Calculated properties

According to GGA-PBEsol, ZnPbAs2 (R3m, No. 160) has a bulk modulus B of 53 GPa.

According to WC, BaSr2As2 (P-3m1, No. 164) has a ΔEf of -1.23 eV atom⁻¹.

At the GGA-PBEsol level, Ba4SbTe2I (I4/mmm, No. 139) shows a lowest optical-branch frequency at the BZ center (negative for an imaginary mode) of 38.22 cm-1.

According to MACE-MPA-0 (machine-learned potential), Lu2Mn3NiSi4 (C222, No. 21) has a ΔEf of -0.68 eV atom⁻¹.

According to r2SCAN+D3(BJ), RbNaTeCl6 (P312) (-3.6% uniaxial strain along [1-100], other dimensions held) has a total energy per atom referenced to zero strain of 3.048 meV/atom and a uniaxial stress (+ tensile, − compressive) of -0.858 GPa.

According to HSE, K2MoCl4Br2 (I4/mmm, No. 139) has a maximum atom-resolved spin moment of 1.515 Bohr magnetons.

According to vdW-DF-cx, MgZnIn (F-43m, No. 216) has an electronic density of states near the Fermi level (within about 0.4 eV) of 0.346 states/eV per atom.

At the PET-OMat-S (machine-learned potential) level, ordered GaP0.8Sb0.2 (R3m, No. 160) shows a ΔEf of -0.31 eV atom⁻¹.